Q: What does HSE06 give for a native O interstitial next to substitutional Mg on the Zn site in IGZO (P2/m) (Ga/Zn row ordering, q = +1, S = 1/2, near-Cs symmetry)?
A: The integrated spin density summed over all Ga sites is 0.00 electrons, the integrated spin density summed over all In sites is -0.01 electrons, the integrated spin density summed over all Mg sites is 0.00 electrons, the integrated spin density summed over all O sites is 1.01 electrons and the integrated spin density summed over all Zn sites is 0.00 electrons.

Q: What does LAK on r2SCAN geometries give for an O atom (bonded to 3 In and 1 Ga; 2.05 Å from the defect) at an O vacancy holding two H (charge +2; as one H on metal and a hydroxyl; the missing O was bonded to 2 In and 2 Zn; nearest metals In at 2.0 Å, Zn at 2.2 Å, In at 2.4 Å, Zn at 2.7 Å and Zn at 3.1 Å) in non-crystalline In–Ga–Zn oxide with [In]:[Ga]:[Zn] = 3:1:1 (remark: such values missed their lab check; a learned potential made the glass)?
A: The NQCC C_Q for ¹⁷O is 2.69 MHz.

Q: What does r2SCAN+rVV10//rev-vdW-DF2 give for the surface reaction cyclo[C(CH3)(SiI)CHCHCHCH](ads) → MeCp(ads) + SiI(ads) on PtSi(011) with Si termination (b < a < c setting) (remark: not checked against measurements)?
A: The reaction energy with each species adsorbed separately is 0.01 eV.

Q: What does scalar-relativistic MP2 give for an isolated neutral Cr–Ba atom pair (classical trajectories on the repulsive branch of the lowest potential curve found, at the stated c.m. energy) (remark: not checked against measurements; less sure, as one determinant describes the pair poorly; far from CCSD(T), as second order isn't enough)?
A: The momentum-transfer cross section at 100 eV is 4.42 Å², the momentum-transfer cross section at 300 eV is 2.78 Å², the momentum-transfer cross section at 1000 eV is 1.50 Å² and the momentum-transfer cross section at 3000 eV is 0.785 Å².

Task: estimate the r2SCAN+rVV10 result for SiHMe3 adsorbed on bare Ge(100), with buckled dimers (p(2×2)) (non-dissociative adsorption, θ = 0.78 nm⁻²) (remark: this method missed its lab check).
Answer: adsorption energy, negative when adsorption is favourable -0.76 eV

Task: estimate the HSE06-D3(BJ)//r2SCAN+rVV10 result for the reaction C2H2N3* + H* → triazole at a full inhibitor layer of 1,2,4-triazole (bound by triazole + OH* → C2H2N3* + H2O; 3.4 per nm²) on a-SiO2 (4.1 OH/nm²) (supercell area of 1.45 nm²) (remark: r2SCAN+rVV10 missed its lab check on layers' densities and losses; a lower path may exist; one patch of a glass that a learned potential made; the products lie above the transition state; the slab has a lower form).
Answer: barrier height 0.98 eV

Task: estimate the RPBE result for a near-interface Si dangling bond with three C back-bonds at Al2O3/4H-SiC(0001) (0.8 Å into the 4H-SiC from interface 1, the Si face, (0001), of 4H-SiC against Al2O3, total charge 0, reaction: Si• + HF → Si-F + H) (remark: one path at one site in one model; a route with other bond changes is lower; not checked against measurements).
Answer: saddle-point energy relative to the neutral dangling bond and HF at infinite separation 1.08 eV

Task: estimate the r2SCAN+rVV10 result for the etch step CH3Cl(g) → CH3 (on 1 Si) + Cl (on 1 Si) (CH3Cl breaking its C-Cl bond) on clean NiSi(010) (Pnma setting, b the shortest axis) (cell area 1.13 nm²) (remark: a structure isn't fully relaxed; the surface is metastable, as it has a lower form).
Answer: Cl-C separation at the saddle point (bond broken in the reaction) 2.27 angstrom and lower bound on the magnitude of the transition-state imaginary frequency 404 1/cm

Q: What does r2SCAN+rVV10 + harmonic transition-state theory on rescaled rev-vdW-DF2 geometries and vibrations give for H diffusion into the Si-terminated NiSi2(111) surface (H areal density 2.0 nm⁻², initial state: most stable subsurface site ≤ 2.58 Å deep, final state: most stable site 2.58–5.16 Å deep, no tunneling) (remark: not checked against measurements)?
A: The log₁₀[k(200 °C)/s⁻¹] is 6.4, the log₁₀[k(300 °C)/s⁻¹] is 7.7 and the log₁₀[k(400 °C)/s⁻¹] is 8.6.

Q: What does r2SCAN+rVV10 give for the reaction Ga(CH3)3(g) → Ga(CH3)2* + CH3* (dissociative adsorption; Ga(CH3)2 goes to the P atom and CH3 to the Ga atom) at two bonded surface atoms (bare Ga and bare P) on bare (110) face of GaP (simulation cell of area 1.25 nm²) (remark: not checked against measurements)?
A: The reactant adsorption energy (negative if bound) is -1.14 eV and the E_rxn of the product vs. separated reactants is -1.50 eV.

Q: What does rev-vdW-DF2 give for the dissociation of adsorbed MoF5 into adsorbed MoF4 and F on Mo(110) (remark: this method missed its lab check; it probably has a faster way to split)?
A: The forward barrier Ea,fwd, referenced to the adsorbed reactant is 0.09 eV and the transition-state level on the energy profile, with the gas-phase reactant as zero is -3.91 eV.

Task: estimate the r²SCAN result for S impurity in the Σ5 (001) twist GB of fcc Cu (solute at the most compressed Cu site of the GB, 1 atom per 0.64 nm²) (remark: this method missed its lab check).
Answer: ΔE_seg (bulk Cu substitutional reference, negative = exothermic segregation) 0.00 eV

Task: estimate the harmonic transition-state theory on optB88-vdW//rev-vdW-DF2 result for Si2H6* + I* → SiH3SiH2* + HI* on the Si-terminated (10-11) surface of hexagonal MoSi2 (remark: the same calculation in rev-vdW-DF2 missed its lab check on barriers; the surface itself rearranges).
Answer: log10 of the site-normalized forward rate constant in s⁻¹ at unit coverages, 200 °C -4.2, log10 of the site-normalized forward rate constant in s⁻¹ at unit coverages, 300 °C -1.4 and log10 of the site-normalized forward rate constant in s⁻¹ at unit coverages, 400 °C 0.5

Q: What does PBEsol ΔSCF on r2SCAN+rVV10 geometries give for a Zr atom (bonded to 4 N, and to 3 O of the surface) of intact adsorbed Zr(NMe2)4 on clean (0001) face of Al2O3 in the alpha phase (adsorbate coverage of 0.73 per nm²) (remark: its lab check passed, but had no case like this; its calibration, in a metal, may not carry over; less sure for a transition metal in a compound)?
A: The Zr 3d5/2 XPS peak position on a binding-energy scale zeroed at the adsorbate-free surface's vacuum level and calibrated with one measured line is 186.62 eV.

Task: estimate the harmonic transition-state theory on optB88-vdW//rev-vdW-DF2 result for NiO* → Ni* + O* on Ni(111) (remark: the same calculation in rev-vdW-DF2 missed its lab check on barriers; the saddle has no imaginary mode on a rigid slab).
Answer: decadic logarithm of the forward rate coefficient in s⁻¹ at 200 °C 11.4, decadic logarithm of the forward rate coefficient in s⁻¹ at 300 °C 11.6, decadic logarithm of the forward rate coefficient in s⁻¹ at 400 °C 11.7 and log10 of the reverse reaction rate per site in s⁻¹ at unit coverages and 300 °C 10.5

Task: estimate the B2GP-PLYP-D3(BJ)//ωB97X-D3(BJ) result for the gas-phase dissociative ionization e⁻ + WHF → WF + H⁺ + 2 e⁻ (remark: not checked against measurements).
Answer: thermodynamic energy threshold E_thr at 0 K 16.65 eV